Computed values

Formula  Space group  Functional  Remark  Result
PtO (platinum(II) oxide)  No. 131  HSE06+SOC  -  undoped conductivity over relaxation time (600 K) 0.00075 ×10¹⁸ per Ω m s; undoped conductivity over relaxation time (900 K) 0.032 ×10¹⁸ per Ω m s
Ca4TiN4  P-1  r2SCAN+SOC  -  undoped conductivity over relaxation time (900 K) 4.9e-05 ×10¹⁸ per Ω m s
SiAs4Te7  No. 164  r2SCAN+SOC  The undoped crystal's own electrons and holes change the coefficient by 10 μV/K or more up to 10¹⁹ per cm³ at 300 K, up to 10²⁰ at 600 K and up to 10²⁰ at 900 K, and the second set's often at heavier doping and lower temperature too. Those values, of which some even have their sign reversed, hang on the gap, and on giving electrons and holes the same relaxation time. r2SCAN usually makes a gap too narrow. HSE06 gives these bands a gap of 0.17 eV  undoped conductivity over relaxation time (300 K) 1.3 ×10¹⁸ per Ω m s; undoped conductivity over relaxation time (600 K) 5.8 ×10¹⁸ per Ω m s; undoped conductivity over relaxation time (900 K) 12 ×10¹⁸ per Ω m s
AgPtAsS2  No. 36  HSE06+SOC  -  undoped conductivity over relaxation time (c, 300 K) 2.4e-06 ×10¹⁸ per Ω m s
CuGaTe2 (copper gallium telluride)  No. 156  HSE06+SOC  -  undoped conductivity over relaxation time (a, 300 K) 5.6 ×10¹⁸ per Ω m s; undoped conductivity over relaxation time (a, 600 K) 9.4 ×10¹⁸ per Ω m s; undoped conductivity over relaxation time (a, 900 K) 15 ×10¹⁸ per Ω m s; undoped conductivity over relaxation time (c, 300 K) 5.3 ×10¹⁸ per Ω m s; undoped conductivity over relaxation time (c, 600 K) 7.9 ×10¹⁸ per Ω m s; undoped conductivity over relaxation time (c, 900 K) 10 ×10¹⁸ per Ω m s
trigonal GST-147  -  r2SCAN+SOC  The undoped crystal's own electrons and holes change the coefficient by 10 μV/K or more up to 10¹⁸ per cm³ at 300 K, up to 10¹⁹ at 600 K and up to 10²⁰ at 900 K, and the second set's often at heavier doping and lower temperature too. Those values hang on the gap, and on giving electrons and holes the same relaxation time. r2SCAN usually makes a gap too narrow. HSE06 gives these bands a gap of 0.10 eV  undoped conductivity over relaxation time (900 K) 4.0 ×10¹⁸ per Ω m s
Bi2Ge2Te5  No. 160  HSE06+SOC  -  undoped conductivity over relaxation time (c, 300 K) 1.1 ×10¹⁸ per Ω m s; undoped conductivity over relaxation time (c, 600 K) 2.0 ×10¹⁸ per Ω m s; undoped conductivity over relaxation time (c, 900 K) 3.1 ×10¹⁸ per Ω m s
TiRuRhGa  No. 216  HSE06+SOC  -  undoped conductivity over relaxation time (300 K) 0.93 ×10¹⁸ per Ω m s; undoped conductivity over relaxation time (600 K) 5.7 ×10¹⁸ per Ω m s; undoped conductivity over relaxation time (900 K) 13 ×10¹⁸ per Ω m s
La3(BO3)S3  P-1  r2SCAN+SOC  -  undoped conductivity over relaxation time (best conducting, 900 K) 3.8e-05 ×10¹⁸ per Ω m s; undoped conductivity over relaxation time (second, 900 K) 3.6e-05 ×10¹⁸ per Ω m s; undoped conductivity over relaxation time (third, 900 K) 8.4e-06 ×10¹⁸ per Ω m s
TeSe5  C2  HSE06+SOC  -  undoped conductivity over relaxation time (600 K) 3.5e-05 ×10¹⁸ per Ω m s
Bi4GeTe6S  No. 164  r2SCAN+SOC  The undoped crystal's own electrons and holes change the coefficient by 10 μV/K or more up to 10¹⁹ per cm³ at 300 K, up to 10²⁰ at 600 K and up to 10²⁰ at 900 K, and the second set's often at heavier doping and lower temperature too. Those values, of which some even have their sign reversed, hang on the gap, and on giving electrons and holes the same relaxation time. r2SCAN can close a real gap. HSE06 gives these bands a gap of 0.06 eV  undoped conductivity over relaxation time (300 K) 0.52 ×10¹⁸ per Ω m s; undoped conductivity over relaxation time (600 K) 1.8 ×10¹⁸ per Ω m s; undoped conductivity over relaxation time (900 K) 3.6 ×10¹⁸ per Ω m s
Ba2Ca2As2O  No. 139  r2SCAN+SOC  The undoped crystal's own electrons and holes change the coefficient by 10 μV/K or more up to 10¹⁸ per cm³ at 900 K, and the second set's often at heavier doping and lower temperature too. Those values hang on the gap, and on giving electrons and holes the same relaxation time. r2SCAN usually makes a gap too narrow. HSE06 gives these bands a gap of 0.97 eV  undoped conductivity over relaxation time (300 K) 1.6e-06 ×10¹⁸ per Ω m s
Hf2N2Se  No. 194  HSE06+SOC  -  undoped conductivity over relaxation time (a, 600 K) 6.8e-06 ×10¹⁸ per Ω m s; undoped conductivity over relaxation time (a, 900 K) 0.0013 ×10¹⁸ per Ω m s; undoped conductivity over relaxation time (c, 600 K) 3.5e-06 ×10¹⁸ per Ω m s; undoped conductivity over relaxation time (c, 900 K) 0.00054 ×10¹⁸ per Ω m s
BaPbO3  Imma  HSE06+SOC  -  undoped conductivity over relaxation time (c, 300 K) 0.00026 ×10¹⁸ per Ω m s; undoped conductivity over relaxation time (c, 600 K) 0.075 ×10¹⁸ per Ω m s; undoped conductivity over relaxation time (c, 900 K) 0.61 ×10¹⁸ per Ω m s
Ba5P2O2  Ima2  HSE06+SOC  -  undoped conductivity over relaxation time (a, 900 K) 8.8e-05 ×10¹⁸ per Ω m s; undoped conductivity over relaxation time (b, 900 K) 5.7e-05 ×10¹⁸ per Ω m s; undoped conductivity over relaxation time (c, 900 K) 7.7e-05 ×10¹⁸ per Ω m s
GeNb2O6  No. 9  r2SCAN+SOC  -  undoped conductivity over relaxation time (best conducting, 900 K) 4.6e-05 ×10¹⁸ per Ω m s; undoped conductivity over relaxation time (second, 900 K) 2.2e-05 ×10¹⁸ per Ω m s; undoped conductivity over relaxation time (third, 900 K) 1.8e-05 ×10¹⁸ per Ω m s
Ba2MgAs2  No. 36  HSE06+SOC  -  undoped conductivity over relaxation time (a, 600 K) 9.4e-06 ×10¹⁸ per Ω m s; undoped conductivity over relaxation time (b, 600 K) 2.3e-06 ×10¹⁸ per Ω m s; undoped conductivity over relaxation time (c, 600 K) 3.3e-06 ×10¹⁸ per Ω m s
SrWON2  No. 1  HSE06+SOC  -  undoped conductivity over relaxation time (600 K) 1.2e-05 ×10¹⁸ per Ω m s
LiTaO2  No. 194  r2SCAN+SOC  -  undoped conductivity over relaxation time (a, 900 K) 7e-05 ×10¹⁸ per Ω m s
SrIn2N2  No. 194  r2SCAN+SOC  The undoped crystal's own electrons and holes change the coefficient by 10 μV/K or more up to 10¹⁹ per cm³ at 900 K, and the second set's often at heavier doping and lower temperature too. Those values hang on the gap, and on giving electrons and holes the same relaxation time. r2SCAN usually makes a gap too narrow. HSE06 gives these bands a gap of 1.12 eV  undoped conductivity over relaxation time (a, 300 K) 6.2e-06 ×10¹⁸ per Ω m s; undoped conductivity over relaxation time (c, 300 K) 1.8e-05 ×10¹⁸ per Ω m s
SrAgAs  P63/mmc  HSE06+SOC  -  undoped conductivity over relaxation time (a, 300 K) 0.0014 ×10¹⁸ per Ω m s; undoped conductivity over relaxation time (a, 600 K) 0.094 ×10¹⁸ per Ω m s; undoped conductivity over relaxation time (a, 900 K) 0.48 ×10¹⁸ per Ω m s; undoped conductivity over relaxation time (c, 300 K) 0.00023 ×10¹⁸ per Ω m s; undoped conductivity over relaxation time (c, 600 K) 0.017 ×10¹⁸ per Ω m s; undoped conductivity over relaxation time (c, 900 K) 0.096 ×10¹⁸ per Ω m s
SrMg5Sb4  No. 164  HSE06+SOC  -  undoped conductivity over relaxation time (c, 600 K) 0.0075 ×10¹⁸ per Ω m s; undoped conductivity over relaxation time (c, 900 K) 0.11 ×10¹⁸ per Ω m s
Bi4GeTe7  No. 164  HSE06+SOC  -  undoped conductivity over relaxation time (c, 300 K) 0.033 ×10¹⁸ per Ω m s; undoped conductivity over relaxation time (c, 600 K) 0.31 ×10¹⁸ per Ω m s; undoped conductivity over relaxation time (c, 900 K) 0.91 ×10¹⁸ per Ω m s
Sn4GeTe4Se  No. 160  r2SCAN+SOC  The undoped crystal's own electrons and holes change the coefficient by 10 μV/K or more up to 10¹⁸ per cm³ at 300 K, up to 10¹⁹ at 600 K and up to 10²⁰ at 900 K, and the second set's often at heavier doping and lower temperature too. Those values, of which some even have their sign reversed, hang on the gap, and on giving electrons and holes the same relaxation time. r2SCAN usually makes a gap too narrow. HSE06 gives these bands a gap of 0.17 eV  undoped conductivity over relaxation time (c, 300 K) 0.18 ×10¹⁸ per Ω m s; undoped conductivity over relaxation time (c, 600 K) 1.1 ×10¹⁸ per Ω m s; undoped conductivity over relaxation time (c, 900 K) 3.5 ×10¹⁸ per Ω m s
BaSrOTe  No. 129  r2SCAN+SOC  -  undoped conductivity over relaxation time (900 K) 0.00010 ×10¹⁸ per Ω m s
HfRh3B  No. 221  HSE06+SOC  -  undoped conductivity over relaxation time (300 K) 0.67 ×10¹⁸ per Ω m s; undoped conductivity over relaxation time (600 K) 4.1 ×10¹⁸ per Ω m s; undoped conductivity over relaxation time (900 K) 9.1 ×10¹⁸ per Ω m s
Sr2Ca2Bi2S  No. 139  HSE06+SOC  -  undoped conductivity over relaxation time (600 K) 0.0016 ×10¹⁸ per Ω m s; undoped conductivity over relaxation time (900 K) 0.037 ×10¹⁸ per Ω m s
BaAgBiSe3  No. 11  HSE06+SOC  -  undoped conductivity over relaxation time (third, 900 K) 0.0011 ×10¹⁸ per Ω m s
WMo3Te2Se6  No. 156  HSE06+SOC  -  undoped conductivity over relaxation time (c, 900 K) 0.0039 ×10¹⁸ per Ω m s
sulvanite-type copper vanadium telluride  -  HSE06+SOC  -  undoped conductivity over relaxation time (600 K) 0.00067 ×10¹⁸ per Ω m s; undoped conductivity over relaxation time (900 K) 0.032 ×10¹⁸ per Ω m s
Na3AuO2  No. 136  r2SCAN+SOC  The holes are so heavy that they may hop rather than move in bands, which the calculation assumes  undoped conductivity over relaxation time (a, 900 K) 5.1e-05 ×10¹⁸ per Ω m s; undoped conductivity over relaxation time (c, 900 K) 5.7e-05 ×10¹⁸ per Ω m s
ReP3  No. 62  HSE06+SOC  -  undoped conductivity over relaxation time (c, 300 K) 0.00049 ×10¹⁸ per Ω m s; undoped conductivity over relaxation time (c, 600 K) 0.070 ×10¹⁸ per Ω m s; undoped conductivity over relaxation time (c, 900 K) 0.52 ×10¹⁸ per Ω m s